DFT results

rhombohedral Al$_{5}$N$_{2}$PAs$_{2}$ (R3m, No. 160), -1.6% uniaxial deformation along [0001] by DFT-PBE => calculated band gap 0.00 eV
phenacite-type germanium nitride, ε$_{biax}$ = -1.5% in the (0001) plane by HSE06@PBE => calculated minimum direct band gap 3.900 eV
tetragonal K$_{2}$BrI (P4/mmm, No. 123) by GW (G₀W₀@LDA) => calculated band gap 6.23 eV
orthorhombic Ag$_{3}$Co (Pmm2, No. 25), -1.5% uniaxial deformation along [100] by PW91 (remark: doubtful) => mean magnitude of the group velocity on the Fermi surface 2.748 10⁵ m/s
triclinic Zn$_{3}$Mg$_{5}$Se$_{6}$Te$_{2}$ (P1, No. 1), P1 chemical order, 54% hetero-pairs by DFT (LDA) => E$_{rel}$ (reference: P1 ordering, 58% unlike pairs) 15.87 meV per atom
orthorhombic CrMo$_{2}$N$_{3}$ (Cmc2$_{1}$, No. 36), ε$_{biax}$ = +2.4% in the (001) plane by DFT (LDA) => average DOS within approximately ±0.4 eV of the Fermi level 0.645 states/eV per atom
SrPbZr2O6 (Pmm2), -2.4% uniaxial strain along [010] by DFT-PBE => elastic strain energy 4.995 meV per atom, axial stress under uniaxial loading (tensile positive) -4.255 GPa
VNiCu (Imm2), +3% uniaxial strain along [001], other dimensions held by DFT (LDA) => DOS(E$_{F}$) 0.706 states/eV per atom, mean magnitude of the group velocity on the Fermi surface 3.430 10⁵ m/s, elastic strain energy 11.62 meV per atom, axial stress under uniaxial loading (tensile positive) 10.66 GPa